We ran DFT-r2SCAN on the (112) surface plane of CuAu-I-type MnPt and found that its surface energy γ is 2.1 J/m2.
We ran r2SCAN+rVV10 on the (310) surface of BiOS (space group Cmce) and found that its surface energy γ is 0.6 J/m2.
We ran DFT-r2SCAN on the (011) surface plane of Ag2ZnIn2S5 (space group C222_1) and found that its surface energy γ is 0.4 J/m2.
We ran r2SCAN+rVV10 on the (01-1) surface plane of Ba3SrCa2W2O12 (space group P1) and found that its surface energy γ is 1.2 J/m2.
We ran DFT-r2SCAN on the (0001) surface plane of LaPd2In (space group P6_3/mmc) and found that its surface energy γ is 1.1 J/m2.
When the (001) surface plane of GdPd5Al2 (space group I4/mmm) is calculated with DFT-r2SCAN, the surface energy γ is 1.6 J/m2.
We ran r2SCAN+rVV10 on the (120) surface plane of AlSiCN (space group Pmn2_1) and found that its surface energy γ is 2.8 J/m2.
We ran DFT-r2SCAN on the (001) surface plane of BaV2O6 (space group C222) (remark: may be polar) and found that its surface energy γ is 1.7 J/m2.
When the (100) surface plane of SnIrTe (space group P2_1/c) is calculated with DFT-r2SCAN, the surface energy γ is 0.9 J/m2.
When the (110) surface plane of CaY2Ge4O12 (space group P4/nbm) is calculated with r2SCAN+rVV10, the surface energy γ is 1.3 J/m2.
When the (101) surface plane of Y2Zr2N3 (space group C2/m) is calculated with DFT-r2SCAN, the surface energy γ is 1.5 J/m2.
We ran DFT-r2SCAN on the (010) surface plane of ordered FeGa0.25Al0.75 (space group Pmmm) and found that its surface energy γ is 1.8 J/m2.